- rock-salt KCl (Fm-3m), (110) surface, 13.5 Å film: PBE ionization energy 5.81 eV; vs measured: KCl (Fm-3m): ionisation energy = 8.72 eV (photoelectric threshold)